At the SevenNet-0 (machine-learned potential) level, orthorhombic ordered Ta0.5Nb0.5O2F in Imm2 shows a TaO2F–NbO2F mixing energy (Imma endmembers as reference) of -3.726 meV/atom.
At the HSE06 hybrid DFT level, orthorhombic ordered Ta0.75Nb0.25O2F in Pmm2 shows a TaO2F–NbO2F mixing energy (Imma endmembers as reference) of -0.792 meV/atom.